r²SCAN ΔSCF run on IGZO (InGaZnO₄) [P2/m], O interstitial neighboring an O interstitial, Ga and Zn ordered in rows, charge -2, on the O site with 2 Ga at 1.89 to 1.90 Å and 2 Zn at 1.99 to 2.34 Å, atom: Ga with 6 O at 1.85 to 2.25 Å, 1.9 Å from the defect (remark: such values missed their lab check, which had only other elements) finished: Ga 2p core-level binding energy shift from the defect-free crystal = -1.35 eV, initial-state contribution to the Ga 2p core-level shift relative to the perfect crystal = -1.35 eV, final-state contribution to the Ga 2p core-level shift relative to the perfect crystal = 0.00 eV